crystal; system; functional; result
the third intermediate in the aqueous cleavage of the Si-N bond of Si(NH2)2(OH)-N(SiH3)2 (a cluster model of silicon nitride) by two HF; "3 further explicit waters, etchant at 1 mol/L, its parts already together, associative path; at this point: adduct"; B3LYP-D4/C-PCM; length of the Si–N bond to the leaving group 1.817 Å
protonolysis reaction Si(CH3)(NH2)3(g) + NH3(g) → Si(NH2)4(g) + CH4(g); -; ωB97X-D3(BJ); "newly formed Si–N bond distance in product 1 1.72 Å; Mayer bond index for the Si-N bond formed in the first product 1.18; net atomic charge of Si in the first product by Hirshfeld partitioning 0.46 e; d(H–C) of the new bond in the second product 1.10 Å; H–C Mayer bond order in the second product (new bond) 1.00"
SiF3-N(CH3)2 cluster model of SiCN at the third transition state of silicon–nitrogen bond scission by OH⁻ in water; "3 further explicit waters, etchant at 1 mol/L, associative path; at this point: 2 H transfers"; B3LYP-D4/C-PCM; "length of the Si–N bond to the leaving group 1.983 Å; magnitude of the unstable-mode frequency 866 cm⁻¹"
TS3 (aq.) of F⁻ etching of the Si-N bond in cluster Si(OH)3-NHSiH3 modelling Si3N4; "4 further explicit waters, etchant at 1 mol/L, associative path; at this point: H transfer"; B3LYP-D4/C-PCM; "length of the Si–N bond to the leaving group 2.056 Å; magnitude of the unstable-mode frequency 610 cm⁻¹"
SiF3-NHSi(CH3)3 dissolved in water; starting structure, before any attack on the bond at the dash; B3LYP-D4/C-PCM; length of the Si–N bond to the leaving group 1.658 Å
SiF3-NHCH3 cluster model of SiCN at the third transition state of silicon–nitrogen bond scission by OH⁻ in water; "3 further explicit waters, etchant at 1 mol/L, associative path; at this point: 3 H transfers"; B3LYP-D4/C-PCM; "length of the Si–N bond to the leaving group 1.853 Å; magnitude of the unstable-mode frequency 893 cm⁻¹"
first transition state in the aqueous cleavage of the Si-N bond of Si(CH2SiH3)(OH)2-NHSiH3 (a cluster model of SiCN) by HF with H3PO4; "3 further explicit waters, etchant at 1 mol/L, its parts already together, associative path; at this point: Si-F forms and H transfer"; B3LYP-D4/C-PCM; "length of the Si–N bond to the leaving group 1.914 Å; magnitude of the unstable-mode frequency 222 cm⁻¹; incipient Si–F bond length 2.295 Å; entering group–reaction centre–leaving group angle 177 degrees"
sixth transition state in the aqueous cleavage of the Si-N bond of Si(OSiH3)2(NH2)-NHSiH3 (a cluster model of silicon oxynitride) by HF with H3PO4; "3 further explicit waters, etchant at 1 mol/L, its parts already together, associative path; at this point: H transfer"; B3LYP-D4/C-PCM; "length of the Si–N bond to the leaving group 1.964 Å; magnitude of the unstable-mode frequency 541 cm⁻¹"